Computed values

rhombohedral perovskite lanthanum aluminum oxide, W_La; DD-RSH-CAM; nearest-neighbor W-O distance (charge state +3) 1.71 Å; distance of the W atom from the lattice site, charge +3 0.65 Å; nearest-neighbor W-O distance (charge state +1) 1.98 Å; distance of the W atom from the lattice site, charge +1 0.89 Å; nearest-neighbor W-O distance (charge state 0) 2.01 Å; distance of the W atom from the lattice site, charge 0 0.84 Å